Simulation summary

DFT-r2SCAN gives TiPd6Sb (P4/mmm) an imaginary part of the interband dielectric function at 3 eV of 16 and an imaginary part of the interband dielectric function at 5 eV of 7.2.
r2SCAN+U predicts that FeGe(BO3)2 (P-1) has an E_f of -2.2 eV/atom.